## rhombohedral CaMnB2O6 (R-3)
r2SCAN+rVV10 results
crystal density: 3.56 g/cm^3
energy relative to competing phases: 17 meV atom⁻¹
cohesive energy: 6.23 eV/atom

## tetragonal Al2Ru2Ca2B (I4/mmm)
DFT (PBEsol) results
crystal density: 4.35 g/cm^3
energy relative to competing phases: 9 meV atom⁻¹
DOS at the Fermi level: 0.49 per eV per atom